Simulation summary

## rutile magnesium fluoride in P42/mnm, No. 136, C_i
DD-RSH-CAM results
remark: the guest may have taken a host atom's site
d_min(C–Mg), q = -3: 2.09 Å

## H-passivated Si(111) with a single H on every outermost Si atom, reaction Si-H* + ZrCl4 → Si-ZrCl3* + HCl (ligand exchange on a hydrogen-ended surface), A_cell = 1.15 nm²
transition-state theory on rev-vdW-DF2//r²SCAN+rVV10 results
remark: not checked against measurements
decadic logarithm of the rate of passage over the barrier (s⁻¹ per empty site) starting from gas at 1 Torr and 100 °C: -19.3
decadic logarithm of the rate of passage over the barrier (s⁻¹ per empty site) starting from gas at 1 Torr and 200 °C: -14.9
decadic logarithm of the rate of passage over the barrier (s⁻¹ per empty site) starting from gas at 1 Torr and 300 °C: -12.0
decadic logarithm of the rate of passage over the barrier (s⁻¹ per empty site) starting from gas at 1 Torr and 400 °C: -9.9
decadic logarithm of the unimolecular rate constant (s⁻¹) for reaction of the adsorbed complex at 100 °C: -12.8
decadic logarithm of the unimolecular rate constant (s⁻¹) for reaction of the adsorbed complex at 200 °C: -7.4

## free-standing HfO2 slab (parent phase: cubic Fm-3m, orientation: (111), cation layers: 5), at -3% biaxial strain, bare, held to its symmetry
one-shot HSE06 on r²SCAN+rVV10 orbitals and geometries results
remark: not checked against measurements; keeps its phase only while its symmetry is held
specific surface energy (mean of both faces, relative to the equally strained crystal): 0.66 J/m2
total energy referenced to the zero-strain bulk monoclinic phase (space group P21/c): 474.7 meV per cation

## amorphous In-Ga-Zn oxide (In:Ga:Zn = 5:1:3), Zn atom (bonded to 4 O; to 5 O without the defect; 2.29 Å from the defect) at an O vacancy (charge +2; the missing O was bonded to 1 In, 1 Ga and 2 Zn; nearest metals Zn at 2.0 Å, Zn at 2.3 Å, In at 2.6 Å, Ga at 2.9 Å and Ga at 3.2 Å)
r2SCAN results
remark: such values missed their lab check; a learned potential made the glass; includes a lasting rearrangement of the glass
⁶⁷Zn NQCC (C_Q): 24.8 MHz
EFG asymmetry parameter η: 0.55

## the intermediate in the aqueous oxidation of the Si-H bond of Si(AsH2)(SiH3)(OH)-H (a cluster model of silicon with arsenic) by H2O2, 3 further explicit waters, etchant at 1 mol/L, multistep oxidation; at this point: adduct
B3LYP-D4/C-PCM results
Si–H(leaving group) distance: 1.490 Å

## gas-phase ion-pair formation e⁻ + TaF4(NHtBu) → TaF3(NHtBu)⁺ + F⁻ + e⁻
PBE0-D3(BJ)//ωB97X-D3(BJ) results
remark: not checked against measurements
0 K thermochemical limit for the reaction: 9.00 eV

## hydroxylated α-Al2O3(0001), with 15.3 bridging OH per nm², reaction O-H* + Si(nPr)Cl3 → O-Si(nPr)Cl2* + HCl (first ligand exchange), 1.37 nm² cell
rev-vdW-DF2//r²SCAN+rVV10 results
remark: not checked against measurements
pre-reaction adsorption energy, negative when bound: -0.62 eV
reaction energy with both reactants and products at infinite separation: -0.16 eV
reaction energy for the lowest-energy site found, between separated reactants and separated products: -0.38 eV
reaction energy from separated reactants to adsorbed products, before desorption: -0.62 eV
desorption energy of the gaseous product: 0.46 eV

## reaction Ru(C6H6)(chd)* → Ru(cyclo[CH2CHCHCHCHCH])(C6H6)* + H* on Ru(0001) precovered with 10.1 H per nm², 1.59 nm² cell, chd: 1,3-cyclohexadiene
harmonic transition-state theory on r²SCAN+rVV10//rev-vdW-DF2 results
remark: the same calculation in rev-vdW-DF2 missed its lab check on clean surfaces' barriers; the search may have missed a lower arrangement of the layer; may be too fast, as any rise to the separated fragments isn't counted
decadic logarithm of the forward rate coefficient in s⁻¹ at 200 °C: 0.2
decadic logarithm of the forward rate coefficient in s⁻¹ at 300 °C: 2.4
decadic logarithm of the forward rate coefficient in s⁻¹ at 400 °C: 3.9

## [Ni(C5H7O2)(OH)(H2O)3] in aqueous solution, octahedral, triplet, ligand bound by 2 carbonyl O; ligand, in any protonation state: acetylacetonate
ωB97M-V/SMD//B3LYP-D4 with no outer waters results
HOMO energy: -8.591 eV
E_LUMO (possibly a diffuse state): 0.668 eV
continuum solvation energy: -105.5 kJ/mol
molecular electric dipole moment: 4.14 D

## monoclinic ZrO2 in P21/c, F on O's site next to interstitial F, in its lowest form at each charge
r2SCAN results
remark: the supercell may bias an open shell's anisotropy; not checked against measurements
minimum eigenvalue of the elastic dipole tensor P(q = +1), electron chemical potential at the VBM (positive for a defect that expands the host): -0.1 eV
elastic dipole P_mid (intermediate eigenvalue, positive for outward expansion of the crystal), charge +1, EF = VBM: 2.7 eV
P_max(q = +1, EF = E_VBM), largest eigenvalue of the elastic dipole tensor (positive = expansion): 8.1 eV

## perovskite-phase SrTiO3 with Nb occupying 1 of the Ti sites and N occupying 1 of the O sites in 4 formula units, most stable arrangement identified, P4 cell fully relaxed at 0 GPa
r²SCAN+rVV10 results
remark: not checked against measurements
largest deviation of O from its ideal lattice site: 0.32 Å
largest deviation of N from its ideal lattice site: 0.03 Å

## bare (110) face of RuAl, surface Ru atom (bonded to 6 Al and 4 Ru, and to Si of the adsorbate; 0.1 Å above the adsorbate-free surface's top heavy atom; one of 2 alike) beside intact adsorbed SiCl2, areal coverage of 1.00 per square nanometer
RPBE ΔSCF on r²SCAN+rVV10 geometries results
remark: its lab check passed, but had no case like this; its calibration, in a metal, may not carry over; at best metastable, as a reacted form is lower
Fermi-referenced Ru 3d5/2 XPS binding energy calibrated to a single measured peak: 278.81 eV

## protolysis reaction MoCl4(g) + CH3CH(CH3)OH(g) → Mo(CH3CH(CH3)O)Cl3(g) + HCl(g)
ωB97X-D3(BJ) results
r_Mo–O (new bond in product 1): 1.83 Å
Mo–O Mayer bond order in the first product (new bond): 1.07
Hirshfeld atomic charge of molybdenum in product 1: 0.66 e
new H–Cl bond length in the second product: 1.28 Å
MBO(H–Cl) for the new bond in the second product: 0.99

## substitutional S on Ru sites at the RuAl(110)/3C-SiC(111) interface (Si-terminated SiC), A = 1.64 nm² per solute, coincidence lattice of 13:20 surface meshes, azimuthal rotation 16.1°, SiC strained by 0.8% and -1.3%
r2SCAN results
remark: this method missed its lab check; an idealized interface, with no sites tried inside the SiC; the host has moments that may be an artifact; includes a transfer of charge that parted faces wouldn't have
Rice-Wang strengthening energy per solute atom (positive = strengthening, negative = embrittling), solute remaining on the SiC surface: -2.32 eV
change in interfacial work of separation ΔW_sep per area, solute on the SiC side after fracture: -0.23 J/m2

## gas-phase ion-pair formation e⁻ + MoO2Cl2(py) → MoO2Cl2⁻ + pyridine⁺ + e⁻, py: pyridine
ωB97M-V//ωB97X-D3(BJ) results
remark: not checked against measurements
0 K thermochemical limit for the reaction: 7.11 eV

## reaction Mo(PhEt)2* → Mo(cyclo[C(CHCH3)CHCHCHCHCH])(PhEt)* + H* on Mo(110) precovered with 9.1 H per nm², 1.75 nm² cell, PhEt: ethylbenzene
r²SCAN+rVV10//rev-vdW-DF2 results
remark: the same calculation in rev-vdW-DF2 missed its lab check on clean surfaces' barriers; any barrier to entering the layer is left out
apparent activation barrier, referenced to the gas-phase reactant: -1.93 eV

## B20 CoSi in P213, Sb on Si's site
PBEsol results
remark: a doubtful electronic state; not checked against measurements
Ω_rel: 9.4 Å³
strain derivative of the formation energy under tensile biaxial strain in the (001) plane: -173 meV/%
formation energy change per unit tensile strain under [100] uniaxial stress: -62 meV/%

## amorphous In-Zn oxide (In:Zn = 1:2), H atom (neighbours Zn at 1.63 Å (which has 3 O), Zn at 1.84 Å (4 O); nearest O at 2.54 and 2.68 Å) at interstitial H (charge -1; as H on metal; nearest metals Zn at 1.6 Å, Zn at 1.8 Å, Zn at 2.3 Å, Zn at 3.1 Å and In at 3.3 Å)
HSE06 on r²SCAN geometries results
remark: such values missed their lab check, which had only other elements; a learned potential made the glass; usually not the lowest form at this charge; includes a lasting rearrangement of the glass
²H C_Q: 0.054 MHz
EFG asymmetry parameter η: 0.35

## SrMgPt in Pnma, No. 62, structure optimized with r2SCAN, axes chosen so that c > a > b
PBEsol + Boltzmann transport with a constant mean free path results
remark: not checked against measurements
Δρ⊥/ρ0 (orbital, averaged over three axes, Bλ = 100 T·nm): 2.3 %
Δρ⊥/ρ0 (orbital, averaged over three axes, Bλ = 1000 T·nm): 51 %
longitudinal orbital magnetoresistance Δρ/ρ at Bℓ = 100 T nm, averaged over three axes: 0.86 %
longitudinal orbital magnetoresistance Δρ/ρ at Bℓ = 1000 T nm, averaged over three axes: 12 %

## aqueous half-reaction [Mn(OH)2(H2O)4]⁺ + e⁻ ⇌ [Mn(OH)2(H2O)3] + H2O
PBE0-D3(BJ)/SMD//B3LYP-D4 with no outer waters and a literature proton hydration energy results
remark: the same calculation in ωB97M-V/SMD missed its lab check; the method's mean absolute error on like measurements is 0.38 V
E°_red (vs. SHE): 0.33 V

## gaseous InCl2(NEt2), name: dichloro(diethylamido)indium
r²SCAN-D4//ωB97X-D3(BJ) results
remark: not checked against measurements
vertical ionization energy: 8.14 eV
vertical EA: 0.43 eV
adiabatic electron affinity EA_ad: 1.92 eV
anion vertical detachment energy: 2.57 eV

## gaseous [CdEt2]2
PBE0-D3(BJ) results
molecular dipole: 0.06 D
HOMO level: -6.32 eV
calculated energy difference between the LUMO and the HOMO: 5.52 eV
zero-point correction: 677.3 kJ/mol
entropy at 298 K and standard pressure: 585 J/(mol K)
harmonic wavenumber of the strongest infrared band: 3019 cm-1

## a free-standing (10-10) film of 6 cation layers cut from wurtzite (P63mc) ZnO, 2×1 cell, with 3 HF taken up on each face per 34 Å² cell
r²SCAN+rVV10 results
remark: not checked against measurements
mid-film polar off-centering as a proportion of bulk, measured along the bulk off-centering direction: 100 %
magnitude of the cation off-centring relative to the anions, parallel to the surface, at the centre of the film: 0.625 Å
mid-film cation–anion polar displacement (out-of-plane magnitude): 0.001 Å

## zinc-blende ZnSe in F-43m, Sn on Zn's site, charge +2, no free-carrier scattering, 1e20 defects/cm³
PBEsol (partly with r²SCAN force constants) + T-matrix and Boltzmann transport results
remark: the same calculation in r2SCAN missed its lab check on dopants that give free carriers; the change in the bonds probably reaches beyond the atoms calculated
lattice thermal conductivity at 300 K with defect scattering from the mass difference only: 16.3 W/(m K)

## HZO (HfZrO4) in Pc, No. 7, H_i-H_i, polar orthorhombic phase, Hf and Zr in alternate (001) planes, charge -1, spin 1/2, about C1 symmetry, nucleus: Zr with 7 O at 2.06 to 2.33 Å and 1 H at 2.22 Å, 3.71 Å from the atom with the most spin
r²SCAN on HSE06 geometries results
remark: hardly checked against measurements for such a metal; this charge is never the stable one; much of the isotropic part may be the PAW potential's error; the isotropic part is numerically unsure by about 3 MHz; the orbital term is left out, and may be large; the isotropic part lacks core polarization; in a test radical the isotropic part was over 25% off the all-electron value
⁹¹Zr isotropic hyperfine coupling constant: 11.5 MHz

## dehydrated amorphous SiO2 with strained, exposed Si sites and 1.4 free OH/nm², Cl atom (bonded to Mo; Cl-Mo 2.30 Å; one of 2 alike) of intact adsorbed MoOCl4, areal coverage of 0.69 per square nanometer
PBEsol ΔSCF on r²SCAN+rVV10 geometries results
remark: its lab check passed, but had no case like this; one small patch, and a learned potential made the glass; the surface is metastable, as it has a lower form; at best metastable, as a reacted form is lower; less sure, as electrons probably drifted into a level that the hole pulls down
Cl 2p3/2 BE (vs. E_vac of the adsorbate-free surface, one-point calibration to experiment): 205.44 eV

## an interstitial H2 molecule in amorphous In-Ga-Zn oxide (In:Ga:Zn = 1:3:6), mean over sites beside voids
HSE06 results
remark: a learned potential made the glass; not checked against measurements
lowest single-hop barrier for H2 dissociation into a metal-bound H and a hydroxyl in charge state 0: 0.51 eV
lowest single-hop migration barrier of H2 in charge state 0: 0.96 eV

## B20 ruthenium monosilicide, F_i
DD-RSH-CAM results
remark: a lower state may be missing; a further charge may be stable; this method missed its lab check
most positive stable charge: 1 e
lower end of the stable charge-state range: 0.00 e

## reaction AlH(Cp)* → AlH* + (Cp)* on Al/Sc-terminated Al3Sc(111)
harmonic transition-state theory on r²SCAN+rVV10//rev-vdW-DF2 results
remark: the same calculation in rev-vdW-DF2 missed its lab check on barriers
decadic logarithm of the forward rate coefficient in s⁻¹ at 200 °C: 6.5
decadic logarithm of the forward rate coefficient in s⁻¹ at 300 °C: 7.6
decadic logarithm of the forward rate coefficient in s⁻¹ at 400 °C: 8.4
log10 of the reverse reaction rate per site in s⁻¹ at unit coverages and 300 °C: 3.9

## surface reaction CH3NC(CH3)N* + O* ⟶ CH3C(N)NCH2* + OH* on the Cu(111) slab
RPBE//rev-vdW-DF2 results
barrier height from the separately adsorbed reactants: 0.94 eV

## (Li, Nb)-codoped w-GaN with Li on 16.7% and Nb on 16.7% of cation sites, unstressed, disorder represented by a single Ga32Li8Nb8N48 quasirandom cell
HSE06 results
remark: not checked against measurements
thickness-extensional coupling factor squared, k_t²: 2.0 %

## polar orthorhombic (Pca21) ZrO2 with uncompensated vacancies on 3.12% of the O sites, stress-free, Zr32O62 cell, uniform polarization reversal through the tetragonal structure
r2SCAN results
remark: not checked against measurements
polarization switching barrier: 42.0 meV per formula unit
energy offset of the reversed-polarization state from the starting state, without dopant migration: 0.1 meV per formula unit
switched charge density along c divided by two (Ps): 53.7 μC cm⁻²